DFT results

ωB97M-V/SMD//B3LYP-D4 with no outer waters predicts that [Au(C5H7O2)(OH)(H2O)2]+ (solvent: water) (square planar, singlet, ligand bound by 1 C; ligand, in any protonation state: acetylacetonate) has an intrinsic atomic orbital charge on Au of 1.33 e, an intrinsic atomic orbital charge on the acetylacetonate ligand of -0.14 e, an intrinsic atomic orbital charge on the hydroxide ligand of -0.49 e, a mean intrinsic atomic orbital charge per water ligand of 0.15 e and an intrinsic atomic orbital charge on the most positive H of 0.450 e.